Task: estimate the PBE+U result for Gd₄IrIn (F4̄3m).
Answer: calculated k-mesh bandgap (can be wider than the actual bandgap, values under 0.1 eV given as 0) 0.00 eV

Q: What does optB88-vdW give for PdTeSe (P3m1)?
A: The atomic volume is 23.5 Å^3/atom.

Q: What does PBE+D3(BJ) give for ZrTiBr3Cl3 (P31m) (+1% biaxial strain in the (0001) plane)?
A: The total magnetic moment per atom is 0.04 μB per atom.

Task: estimate the MACE-MPA-0 (machine-learned potential) result for Pb2HfTiO6 (P4mm).
Answer: lowest q = 0 optical phonon frequency ν_opt (minus sign if imaginary) -92.99 cm^-1

Task: estimate the PBEsol result for NbWCo₄ (F4̄3m) (+1.5% uniaxial strain along [001]).
Answer: average DOS within approximately ±0.2 eV of the Fermi level 1.684 states/eV per atom, degree of spin polarisation around E_F -8.09 %, strain energy 1.912 meV atom⁻¹ and axial stress under uniaxial loading (tensile positive) 4.201 GPa

Task: estimate the rev-vdW-DF2 result for a sheet of MoSe2 (+1% uniaxial strain along a shortest lattice vector) (remark: without LO-TO splitting).
Answer: highest phonon wavenumber at q = 0 (without LO–TO splitting) 343 cm^-1

Q: What does PET-OMat-S (machine-learned potential) give for Fe₅Co₂Ni₃ (P2/m) (-1% uniaxial strain along [010])?
A: The atomic volume is 11.2 Å^3/atom.

Q: What does PET-MAD-S 1.6 (machine-learned potential) give for ordered CoGa₀.₅Al₀.₅ (P4/mmm) (+1% biaxial strain in the (110) plane)?
A: The lowest q = 0 optical phonon frequency ν_opt (minus sign if imaginary) is 184.5 cm^-1.